{"formula": "LiBeAs", "sg": "P6_3/mmc, no. 194", "xc": "GGA-PBE", "ε(0)": 23.1}
{"formula": "BaCd2P2", "sg": "P-3m1, no. 164", "case": "-0.5% (11-20) biaxial strain", "xc": "GGA-PBE", "remark": "doubtful", "ε(0)": 23.2}
{"formula": "ScCdInO4", "sg": "R3m, no. 160", "case": "at 2.5 GPa", "xc": "GGA-PBEsol", "ε(0)": 12.7}
{"formula": "Na3PS4", "sg": "I-43m, no. 217", "case": "uniaxial [111] strain of +3%", "xc": "GGA-PBEsol", "ε(0)": 11.5}